First-principles data

- PtPdGeSi in Pmc21, +1.6% uniaxial strain along [001], other dimensions held: revPBE density of states within about 0.2 eV of the Fermi level 0.248 states/eV per atom
- trigonal TiSnSe4 in P-3m1, trigonal: PBE+rVV10L density of states within about 0.2 eV of the Fermi level 0.221 states/eV per atom
- tetragonal Fe2Co3Ni3 in P-4m2, tetragonal, -0.8% biaxial strain in the (001) plane: PBE density of states within about 0.2 eV of the Fermi level 0.773 states/eV per atom, spin polarisation near the Fermi level -60.37 %, largest spin moment on one atom 2.742 μB, energy relative to the unstrained cell 1.159 meV/atom, mean in-plane stress, positive in tension -1.955 GPa
- tetragonal TiWRu2 in P4/mmm, tetragonal, -3% biaxial strain in the (001) plane: PBEsol density of states within about 0.2 eV of the Fermi level 0.674 states/eV per atom, mean Fermi velocity 5.035 10⁵ m/s, energy relative to the unstrained cell 31.20 meV/atom, mean in-plane stress, positive in tension -10.90 GPa
- orthorhombic HfZrNb2N4 in Pmmm, orthorhombic: PBE density of states within about 0.2 eV of the Fermi level 0.458 states/eV per atom
- Sr2NbTiO6 in P4/mmm: PBEsol density of states within about 0.2 eV of the Fermi level 0.189 states/eV per atom, shear modulus (Hill average) 104.2 GPa, Young's modulus (Hill average) 263.4 GPa, Poisson's ratio (Hill average) 0.265, longitudinal speed of sound in a polycrystal 7.682 km/s, transverse speed of sound in a polycrystal 4.347 km/s
- tetragonal La2AuAgSb4 in P-4m2, tetragonal: vdW-DF-cx+U density of states within about 0.2 eV of the Fermi level 0.279 states/eV per atom
- orthorhombic W2IrNi in Pmmm, orthorhombic: PBE density of states within about 0.2 eV of the Fermi level 0.720 states/eV per atom, mean Fermi velocity 3.836 10⁵ m/s